DFT results

| compound | symmetry | system | theory | result |
|---|---|---|---|---|
| Hg3PtSe3Te | P4/mmm, No. 123 | - | r2SCAN | ρ_calc 10.40 g/cm^3; average nearest-neighbor distance 2.824 Å; cell parameter a 5.729 Å; c-axis lattice parameter 5.647 Å; ⟨dNN⟩ (Hg site, 6-fold coordination) 2.851 Å |
| Al2InScO6 | R3, No. 146 | +2% equibiaxial strain in (11-20) | HSE06 | calculated lowest direct band-gap energy E_dir 5.202 eV |
| wurtzite AlAs | P63mc | +2% biaxial strain in the (0001) plane | GFN1-xTB (tight binding) | lowest ω_opt(Γ) (< 0 if imaginary) 42.96 cm-1 |
| Mo2SnWS8 | P-6m2, No. 187 | - | rev-vdW-DF2 | formation enthalpy -0.73 eV/atom |